Simulation summary

According to HSE, a defect pair of Ti incorporated on the Hf sublattice and a H interstitial in hafnium dioxide (space group Pca2_1, #29) (charge -2, spin 1/2, about C1 symmetry, nucleus: Hf with 7 O at 2.05 to 2.22 Å, 3.4 Å from the atom with the most spin) (remark: hardly checked against measurements for such a metal; the electron may be partly the host's own; the isotropic part lacks core polarization) has an A_iso(¹⁷⁷Hf) of 5.59 MHz and an axial part (A∥ − A_iso)/2 of the ¹⁷⁷Hf hyperfine tensor of -0.14 MHz.